At the SevenNet-0 (machine-learned potential) level, PbSiGe2 in R3m (remark: doubtful: it relaxed to a cell whose proportions differ from the given one's by over 8%) shows a softest optical mode frequency at q = 0 (negative if unstable) of 42.21 cm-1.